Calculated properties

r2SCAN+rVV10 on r2SCAN geometries run on hexagonal Ru (P63/mmc, No. 194), (0001) cleavage through a layer of substitutional Co on Ru sites, Co coverage 3.95 atoms nm⁻² or 1 per 4 primitive 1×1 cells, no net cell charge, cleavage through a 2.13 Å interlayer gap (remark: not checked against measurements) finished: relaxed work of separation W_sep (both surfaces combined) = 6.24 J/m^2